Calculated properties

crystal; space group; case; functional; result
rhombohedral Ba₂LaTaO₆; #148; Zr(Ba) center, sublattice concentration 1/8; RS-DDH; "computed widest gap near the Fermi level 3.689 eV; computed gap between filled and empty levels 2.088 eV"
cubic BaCaZnIn; #216; -; GGA-PBEsol; "density of states within about 0.2 eV of the Fermi level 0.784 states/eV per atom; mean Fermi velocity 4.127 10⁵ m/s; shear modulus (Hill average) 16.56 GPa; Young's modulus (Hill average) 42.14 GPa; elastic constant C11 44.14 GPa; elastic constant C12 24.15 GPa"
Mg5InY8Ga2; P4/mmm; middle pair; r²SCAN; shortest distance between the two In atoms 5.279 Å
tetragonal Y₂Pt₃AuGa₄; #115; V(Pt)× center (4-fold site), supercell of 30 atoms; MS-PBEl; density of states within about 0.4 eV of the Fermi level 0.506 states/eV per atom
monoclinic CdHgZn₃S₅; #6; -; GGA-PBEsol; volume 21.5 Å³ per atom
cubic Mg₂AuAg; #225; (110) slab, 11.5 Å thick layer; DFT-LDA; work function 4.33 eV
monoclinic In₃Ga₂Sb₅; #8; Ge(Ga) center, sublattice concentration 1/6; r²SCAN; "lattice constant a 7.808 Å; lattice constant b 22.64 Å; lattice constant c 4.549 Å; mean distance from the doped site to its 4 nearest neighbours 2.731 Å; change in volume per atom 1.031 %"
tetragonal HfRh₂Cu; #123; Oᵢ× center, 32-site supercell, all Δμ = 0 relative to the elemental phases; MACE-MPA-0 (machine-learned potential); defect formation energy -0.78 eV